DFT results

[r²SCAN+D4] PH3Cl2 [R-3m]: density ρ = 1.58 g/cm3, formation energy ΔEcp relative to the most competing phases = 66 meV atom⁻¹
[r²SCAN+U] Cu4 Fe5 O9 [Pm]: density ρ = 5.51 g/cm3, formation energy ΔEcp relative to the most competing phases = 47 meV atom⁻¹
[DFT-r2SCAN] Li1 Lu1 Tl1 [P63/mmc]: density ρ = 9.57 g/cm3, formation energy ΔEcp relative to the most competing phases = -6 meV atom⁻¹, cohesive energy of the solid = 2.99 eV atom⁻¹, electronic density of states at the Fermi level N(EF) = 0.33 per eV per atom
[DFT-r2SCAN] Bi1 O4 Yb1 [Fddd]: density ρ = 9.93 g/cm3, cohesive energy of the solid = 4.56 eV atom⁻¹
[r²SCAN+U] Li2V2O5(SO4) [Cc]: density ρ = 2.65 g/cm3, formation energy ΔEcp relative to the most competing phases = 65 meV atom⁻¹
[DFT-PBE] Al1 F2 H1 O1 [I41/amd]: density ρ = 2.23 g/cm3, formation energy ΔEcp relative to the most competing phases = 3 meV atom⁻¹, cohesive energy of the solid = 4.92 eV atom⁻¹
[DFT-r2SCAN] ZrSCl [Pmmn]: density ρ = 3.76 g/cm3, formation energy ΔEcp relative to the most competing phases = 4 meV atom⁻¹, cohesive energy of the solid = 5.27 eV atom⁻¹, electronic density of states at the Fermi level N(EF) = 0.39 per eV per atom
[r²SCAN+rVV10] Fe1 O6 Pb2 W1 [R-3]: density ρ = 9.92 g/cm3, formation energy ΔEcp relative to the most competing phases = 35 meV atom⁻¹, cohesive energy of the solid = 5.45 eV atom⁻¹, electronic density of states at the Fermi level N(EF) = 0.22 per eV per atom
[DFT-r2SCAN] Li2 Mn2 O1 Te2 [P21/m]: density ρ = 5.13 g/cm3, formation energy ΔEcp relative to the most competing phases = 29 meV atom⁻¹, cohesive energy of the solid = 3.62 eV atom⁻¹
[vdW-DF-cx] Ba2PaN2 [P-3m1]: density ρ = 7.45 g/cm3, formation energy ΔEcp relative to the most competing phases = 47 meV atom⁻¹, electronic density of states at the Fermi level N(EF) = 0.70 per eV per atom
[rev-vdW-DF2] Hf1 Li2 S3 [P21/m]: density ρ = 4.54 g/cm3, formation energy ΔEcp relative to the most competing phases = 22 meV atom⁻¹
[r²SCAN+rVV10] Ag3 In1 Rb2 Te4 [P42/mcm]: density ρ = 5.95 g/cm3, formation energy ΔEcp relative to the most competing phases = 22 meV atom⁻¹, cohesive energy of the solid = 2.99 eV atom⁻¹
[PBE+U] MnTeO4 [P21/c]: density ρ = 5.49 g/cm3
[r²SCAN+rVV10] Au1 Nd1 Sb2 [P4/nmm]: density ρ = 9.65 g/cm3, formation energy ΔEcp relative to the most competing phases = 37 meV atom⁻¹, electronic density of states at the Fermi level N(EF) = 0.26 per eV per atom
[DFT-r2SCAN] Ag4 As2 Sr1 [R-3m]: density ρ = 7.57 g/cm3, formation energy ΔEcp relative to the most competing phases = 27 meV atom⁻¹, electronic density of states at the Fermi level N(EF) = 0.08 per eV per atom
[DFT-r2SCAN] Ga4 Li1 Pt2 [P4/mmm]: density ρ = 10.29 g/cm3, formation energy ΔEcp relative to the most competing phases = 5 meV atom⁻¹, cohesive energy of the solid = 4.13 eV atom⁻¹, electronic density of states at the Fermi level N(EF) = 0.32 per eV per atom
[DFT-PBE] Cl6 Co1 Cs2 K1 [Fm-3m]: density ρ = 3.16 g/cm3, formation energy ΔEcp relative to the most competing phases = -1 meV atom⁻¹, cohesive energy of the solid = 3.07 eV atom⁻¹
[DFT-r2SCAN] Al5 Co1 Sc1 [I4/mmm]: density ρ = 3.53 g/cm3, formation energy ΔEcp relative to the most competing phases = 68 meV atom⁻¹, cohesive energy of the solid = 4.22 eV atom⁻¹, electronic density of states at the Fermi level N(EF) = 0.46 per eV per atom
[DFT-r2SCAN] Rb3 Sb7 [P63mc]: density ρ = 3.06 g/cm3, formation energy ΔEcp relative to the most competing phases = 33 meV atom⁻¹, cohesive energy of the solid = 2.35 eV atom⁻¹
[DFT-r2SCAN] Ag1 H1 S1 [P41]: density ρ = 4.11 g/cm3, formation energy ΔEcp relative to the most competing phases = 5 meV atom⁻¹, cohesive energy of the solid = 2.86 eV atom⁻¹
[DFT-r2SCAN] ilmenite-type LiAsO3 [R-3]: density ρ = 4.54 g/cm3, formation energy ΔEcp relative to the most competing phases = -39 meV atom⁻¹, cohesive energy of the solid = 4.31 eV atom⁻¹; vs measured: LiAsO3 (C2/c): density 3.66 g/cm³ (single crystal, pycnometry)
[DFT-r2SCAN] Ca2 Fe1 O4 [Cmce]: density ρ = 4.05 g/cm3, formation energy ΔEcp relative to the most competing phases = -6 meV atom⁻¹, cohesive energy of the solid = 5.44 eV atom⁻¹, electronic density of states at the Fermi level N(EF) = 0.12 per eV per atom
[DFT-PBE] Na1 Sc1 Sn1 [Pnma]: density ρ = 3.70 g/cm3, formation energy ΔEcp relative to the most competing phases = 149 meV atom⁻¹, cohesive energy of the solid = 3.10 eV atom⁻¹
[DFT-PBEsol] Ga1 Ir2 Pa1 [P63/mmc]: density ρ = 15.99 g/cm3, electronic density of states at the Fermi level N(EF) = 0.62 per eV per atom